Calculated properties

[transition-state theory on optB88-vdW//r2SCAN+rVV10] clean W(110) surface, reaction Hf(MeCp)2Me2 → Hf(MeCp)Me2* + MeCp* (Hf(MeCp)2Me2 = dimethylbis(methylcyclopentadienyl)hafnium) at a full inhibitor layer of acetylacetone (enol) (bound by Hacac → C5H7O2* + ½ H2; 2.7 per nm²), lateral cell area 1.48 nm², under 10 Pa of gas (remark: not checked against measurements; from a constrained structure, not a true saddle; the inhibitors move aside, over an unknown barrier; with estimated vibrations): log10[k(250 °C)/s⁻¹] for the adsorbed precursor state reacting = -59.1
[transition-state theory on HSE06-D3(BJ)//r2SCAN+rVV10] OH-terminated amorphous HfO2 (6.7 OH nm⁻²), reaction [C4H9S]* + ZnEt2 → Et* + [C4H9S]ZnEt (ZnEt2 = diethylzinc) at a full inhibitor layer of butanethiol (bound by BuSH + OH* → C4H9S* + H2O; 3.3 per nm²), lateral cell area 1.19 nm², under 10 Pa of gas (remark: not checked against measurements; from a constrained structure, not a true saddle; one patch of a glass that a learned potential made; the constraint may raise the top; with estimated vibrations): log10[k(250 °C)/s⁻¹] for the adsorbed precursor state reacting = 6.6
[transition-state theory on optB88-vdW//r2SCAN+rVV10] bare TiN(100), reaction Hf(MeCp)2Me2 → C14H19Hf* + H* (by C-H scission, with the H going to the surface's N; Hf(MeCp)2Me2 = dimethylbis(methylcyclopentadienyl)hafnium), 1.78 nm² cell, gas at 10 Pa (remark: r2SCAN+rVV10 missed its lab check on sticking probabilities; with estimated vibrations): log10[k(250 °C)/s⁻¹] for the adsorbed precursor state reacting = 1.1